Compound & Symmetry & Functional & net magnetic moment μ [Bohr magnetons per atom] \\
\hline
BaCa$_{11}$O$_{12}$F$_{12}$ & P1 & r²SCAN & 0.00 \\